formula & symmetry & case & method & result \\
\hline
HfTi2SiO8 & Imm2 & - & DFT-PBEsol & lowest zone-centre optic mode frequency (negative when imaginary) -150.5 cm^-1; average high-frequency dielectric constant 6.192; isotropically averaged refractive index n(λ → ∞) 2.488 \\
NiSe2 & P-3m1 & (0001) biaxial strain, ε_∥ = +2.4%, ε_⊥ = 0 & rVV10 & lowest zone-centre optic mode frequency (negative when imaginary) 108.2 cm^-1 \\